crystal	space group	system	functional	remark	result
amorphous La₂O₃ with one added Rh atom	-	charge +1, mean over cells	r2SCAN	not checked against measurements; a learned potential made the glass; a lower path may be missing; the glass settles at the lowest site, which raises the barrier	energy barrier to migrate 10 Å from the most stable site 2.85 eV
otherwise H-covered Si(110)	-	band of the Si-Cl stretch of Cl bonded to Si (one mode per cell) at the reacting site before the step Cl* + H* → HCl(g) (at two bonded surface atoms (Si-Cl and Ge-H)), 1.3 nm² cell	r2SCAN+rVV10	not checked against measurements	IR intensity per cell with the field normal to the surface 15 km/mol
aqueous-phase scission of the silicon–oxygen bond in Si(GeH₃)₃-OH (a molecular model for SiGe) by the HF₂⁻ ion	-	3 further explicit waters, etchant at 1 mol/L, associative path	ωB97M-V/C-PCM//B3LYP-D4	this method missed its lab check	Gibbs free energy of association of the separated reactants into the reactant complex at 25 °C 24.8 kJ mol⁻¹; G_rel of the 1st TS (Si–F formation with 2-fold H transfer, 25 °C, separated reactants as reference) 53.5 kJ mol⁻¹; ΔG(INT) vs. separated reactants (adduct, 25 °C) 32.8 kJ mol⁻¹; free energy of the product complex with respect to the isolated reactants at 25 °C 3.1 kJ mol⁻¹
otherwise H-covered Ge(001) with a (2×1) reconstruction	-	reaction AsH3(g) → AsH2* + H* (dissociative adsorption; AsH2 goes to the Ge atom and H to the Sn atom) at the two atoms of one dimer (bare Ge and bare Sn), 2.56 nm² cell	r2SCAN+rVV10	not checked against measurements	adsorption energy prior to reaction, negative for binding -0.79 eV; energy of reaction, from isolated reactants to product -1.54 eV
the reaction 5/2 [Al(N(CH3)2)3]2(g) + ZrCpCl3(g) → ZrAl3(s) + AlCp(g) + AlCl3(g) + 15 CH3NCH2(g) + 15/2 H2(g)	-	-	rev-vdW-DF2	this method missed its lab check, putting depositions too far uphill	electronic energy change of the reaction, ΔE 27.82 eV; ΔG at 200 °C with each gas at 1 bar 9.30 eV; ΔG at 300 °C with each gas at 1 bar 6.05 eV; ΔG at 400 °C with each gas at 1 bar 2.79 eV
perovskite CaTiO₃ with 1 K on the Ca site and 1 Nb on the Ti site in 8 formula units	-	one quasi-random cell, stress-free, space group P1, pseudocubic axes a ≤ b ≤ c, single domain at 0 K and fixed strain	PBEsol	the same calculation in r2SCAN+rVV10 missed its lab check; the perovskite cell's tilts and polarity may come from its cation order; the cell is polar, so this may be a frozen ferroelectric's response; r2SCAN+rVV10 overestimates undoped CaTiO3's permittivity	orientationally averaged static dielectric constant 171; static relative permittivity along the a axis 235; static dielectric constant along b 187; static dielectric constant along c 92.8
fluorinated (111)-oriented bixbyite Y₂O₃ surface with 3.1 μ-F per nm²	-	surface O atom (bonded to H and 3 Y; 0.7 Å below the adsorbate-free surface's top heavy atom) beside reacted hexafluoroacetylacetone (enol) (split into C5HF6O2 (on Y) and H (on O)), coverage 0.52 per nm²	HSE06 ΔSCF on r2SCAN+rVV10 geometries	its lab check passed, but had no case like this; other products may be lower	binding energy E_b of the oxygen 1s level with respect to the vacuum level of the surface without adsorbates (calibrated to one measured line) 536.50 eV; O 1s binding energy shift relative to the substrate peak 2.58 eV
short-circuited Mo(110)/Hf₀.₅Zr₀.₅O₂(001)/Mo(110) capacitor with a polar Pca2_1 film	-	8 cation planes thick, ordered alloy, at +1% biaxial strain, bcc Mo strained to fit the film, abrupt single-domain model, polarization counted from cubic fluorite	PBEsol on r2SCAN+rVV10 geometries	the same calculation in HSE06 missed its lab check	E_C − E_F at the interface that the polarisation points towards 1.10 eV
amorphous In-Ga-Zn-O (In:Ga:Zn = 1:3:2)	-	O atom (bonded to 2 Ga and 1 Zn; 3.00 Å from the defect) at an O vacancy with one H 2.6 Å away (charge -1; as H on metal; the missing O was bonded to 1 Ga and 3 Zn; the metals nearest to the vacant site are Ga at 1.5 Å, Zn at 1.7 Å, Zn at 1.8 Å, Zn at 3.0 Å and Ga at 3.3 Å)	LAK on r2SCAN geometries	such values missed their lab check; a learned potential made the glass; metals trap two of the electrons, and in HSE06 such forms are almost never as stable as charge +1	¹⁷O quadrupolar coupling constant C_Q 2.72 MHz
N_O near the SiO₂/GaN polar-face interfaces	-	6.0 Å into the amorphous SiO2 from interface 2, the N face, (000-1), of GaN against SiO2, at a site bonded to 2 Si	HSE06	one site in one model; shallow levels aren't counted; includes a wider rearrangement of the stack; a more oxidized form may be more stable	stable charge state q at E_F = E_V (GaN) 3 e; stable charge state for the Fermi level at the GaN conduction band minimum -1 e
2H-MoTe2 (P63/mmc) with N on 1% of the Te sites (2.6×10²⁰ cm⁻³)	-	bulk layered crystal, periodic array of neutral dopants, at the undoped r2SCAN+rVV10 lattice, no spin-orbit coupling	LAK on r2SCAN+rVV10 geometries	not checked against measurements; one dopant per cell can't show mixed charge states	host-band free-carrier density normalised to the dopant density 0.00
alpha-Al2O3	R-3c	In on Al's site, in its lowest form at each charge	HSEsol	not checked against measurements	lowest principal elastic dipole moment at charge 0 (positive sign: defect expands the lattice) 13.6 eV; intermediate eigenvalue of the elastic dipole tensor in charge state 0 (positive for lattice expansion) 17.7 eV; largest principal value of the elastic dipole tensor in charge state 0 (positive for lattice expansion) 17.7 eV
Al₄Sb₃As	P4̄3m	H incorporated on the As sublattice, an ordered alloy, with the pure elements as reservoirs	rev-vdW-DF2 with HSE06 band edges	not checked against measurements	ΔH_f (E_F = E_VBM + E_g/2) 3.19 eV; lowest-formation-energy charge state at midgap 0.00 e
single lead atom on the (111) face of palladium	-	-	PBEsol	-	shortest distance to an Pd atom at the transition state of the lowest-barrier hop 2.61 angstrom; Δz from the clean surface's topmost atom, at the saddle point of the hop with the lowest activation energy 2.13 angstrom; q_Bader at the saddle point of the easiest hop 0.62 e; size of the adatom's Hirshfeld spin moment at the activated state of the easiest hop 0.00 μ_B
CH3C(O)CHC(CH2)O adsorbed on Al/Ru-terminated RuAl(110)	-	-	rev-vdW-DF2	-	net Bader charge of the adsorbate -1.87 e; ΔΦ_ads at an area of 1.01 nm² per adsorbate -0.56 eV; highest harmonic vibrational frequency of the adsorbate 3072 cm^-1
interstitial Ga near the a-SiO₂/a-InGaZnO₄ interface in structure model 2	-	2.3 Å into the amorphous SiO2 from interface 2, bonded to 5 O at charge +3, bonded to 1 O at charge +1	HSE06	one site in one model; a metastable level; its depth differs with its charge; this method missed its lab check	+2/+1 trap level above the valence band edge of amorphous InGaZnO₄ 1.78 eV; (+2/+1) charge transition level below the CBM of amorphous InGaZnO₄ 0.84 eV; +2/+1 trap level above the valence band edge of amorphous SiO₂ 2.63 eV; (+2/+1) charge transition level below the CBM of amorphous SiO₂ 4.84 eV
hydrogen interstitial defect in amorphous In-Ga-Zn oxide of metal composition In:Ga:Zn = 1:3:6	-	154-atom sample no. 3	r2SCAN + transition-state theory	a learned potential made the glass; the activation energy is too high, to judge by measurements	trap-limited defect diffusivity at 300 °C as log10(D in cm²/s), E_F at the CBM, trapping in charge state -1 -11.5
grain boundary diffusion of Cl along the Σ5 (210)[001] symmetric tilt grain boundary in fcc Cu	-	-	r2SCAN	this method missed its lab check	Q along [001] (formation + migration) 1.00 eV; Q along [12̄0] (formation + migration) 1.34 eV
XeF₂-adsorbed hydroxylated m-HfO₂ (001) surface, 7.6 bridging OH groups/nm²	-	coverage 0.95 per nm², reacted: split into Xe (unbound) and 2 × F (on Hf), 2 Xe-F bonds opened	ωB97M-V//r2SCAN+rVV10	not checked against measurements; other products may be lower	energy change on reactive adsorption of the gas-phase molecule (negative if exothermic) -2.10 eV
reaction Ni(CH3N(CH3)CH2C(CH3)O)(dmap)* → Ni(dmap)* + CH3N(CH3)CH2C(CH3)O* on Al-terminated NiAl(100)	-	dmap: 1-dimethylamino-2-propoxide	harmonic transition-state theory on optB88-vdW//rev-vdW-DF2	the same calculation in rev-vdW-DF2 missed its lab check on barriers; close to its periodic image, so may depend on the cell's size; an earlier saddle may be higher	log10 of the forward rate coefficient in s⁻¹ at 200 °C 6.5; log10 of the forward rate coefficient in s⁻¹ at 300 °C 7.6; log10 of the forward rate coefficient in s⁻¹ at 400 °C 8.4
gaseous iPr	-	name: isopropyl radical	G0W0@ωB97X-D3(BJ)//ωB97X-D3(BJ)	not checked against measurements	electron binding energy of occupied level 1, numbered downward from the highest with degenerate levels taken together 7.9 eV; electron binding energy of occupied level 2, numbered downward from the highest with degenerate levels taken together 12.7 eV; electron binding energy of occupied level 3, numbered downward from the highest with degenerate levels taken together 12.8 eV; electron binding energy of occupied level 4, numbered downward from the highest with degenerate levels taken together 13.7 eV; electron binding energy of occupied level 5, numbered downward from the highest with degenerate levels taken together 14.0 eV; electron binding energy of occupied level 6, numbered downward from the highest with degenerate levels taken together 14.4 eV
bare (100)-oriented TiN surface	-	ordered monolayer of the amine C4H11N (R-NH2 → RNH2*, R = butyl), 4.48 molecules per nm², 2 per cell	optB88-vdW on rev-vdW-DF2 geometries	not checked against measurements	reaction energy per molecule relative to the uncoated surface and gas-phase molecules (negative = favorable) -1.25 eV
SiH₂(ads) → SiH(ads) + H(ads) on CoSi₂(110) with mixed Co/Si termination	-	-	harmonic transition-state theory on RPBE//rev-vdW-DF2	the saddle has no imaginary mode on a rigid slab	log10 of the forward rate coefficient in s⁻¹ at 200 °C 13.0; log10 of the forward rate coefficient in s⁻¹ at 300 °C 13.1; log10 of the forward rate coefficient in s⁻¹ at 400 °C 13.1; log10 of the site-normalized backward rate constant in s⁻¹ at unit coverages, 300 °C 9.5
monoclinic ZrO₂	-	Be incorporated on the Zr sublattice, charge -1, spin 1/2, about C1 symmetry, nucleus: Zr with 7 O at 2.04 to 2.27 Å, 2.27 Å from the atom with the most spin	HSE06	this charge is never the stable one; the isotropic part is numerically unsure by about 3 MHz; the isotropic part lacks core polarization	smallest-magnitude principal value of the ⁹¹Zr hyperfine tensor 5.69 MHz; intermediate-magnitude principal value of the ⁹¹Zr hyperfine tensor 5.82 MHz; ⁹¹Zr principal hyperfine coupling constant of largest magnitude 7.32 MHz